Computed values

| Compound | Case | Functional | Remark | ⁷³Ge Fermi contact hyperfine interaction [MHz] | ⁷³Ge axial hyperfine parameter b (defined by A∥ = a + 2b) [MHz] |
|---|---|---|---|---|---|
| zinc-blende SiGe | P–vacancy defect pair (P_Ge–Vac_Si), an ordered alloy, charge -2, spin 1/2, about Cs symmetry, nucleus: Ge with 4 Si at 2.41 to 2.44 Å, 4.19 Å from the atom with the most spin, mean of 2 alike | DD-PBE0 on HSE06 geometries | rough, as it's sensitive to the k-mesh; the isotropic part lacks core polarization | -9.43 | -1.63 |